Calculated properties

DFT (PBEsol) run on MnCoSn₄, thin (100)-oriented layer, about 10 Å thick, with aluminum in place of the outermost tin finished: mean nearest-neighbour distance = 2.525 Å, thickness d from the bottommost to the topmost atom = 7.861 Å, substituent–host nearest-neighbor distance in the film = 2.362 Å
DFT (PBEsol) run on Ag₂PdCoF₆ (P-1, No. 2), (1 1 0) surface plane, film thickness 12.8 Å finished: mean nearest-neighbour distance = 2.012 Å, film thickness measured between the outermost atomic centers = 12.25 Å, separation of the closest pair of atoms = 1.825 Å
r2SCAN meta-GGA run on Nb₃Ru₄Al (P4/mmm, No. 123), (1 1 0) surface plane, film thickness 4.3 Å finished: mean nearest-neighbour distance = 2.545 Å, film thickness measured between the outermost atomic centers = 2.226 Å, separation of the closest pair of atoms = 2.503 Å
r2SCAN meta-GGA run on HfPtCuIn (F-43m, No. 216), (1 1 0) surface plane, film thickness 6.8 Å finished: mean nearest-neighbour distance = 2.721 Å, film thickness measured between the outermost atomic centers = 5.055 Å, separation of the closest pair of atoms = 2.685 Å